Simulation summary

r2SCAN gives a neutral Cd antisite on the Te site in Cd₃S₂Te in P3m1, no. 156 (pure-element reservoirs, 24-atom supercell) a defect formation energy of 2.91 eV.

HSE06 gives the (110) facet of Cr-Ir-Ga compound CrIrGa₂ in Fm3̄m, no. 225 (8.5 Å slab) a calculated Eg of 0.00 eV.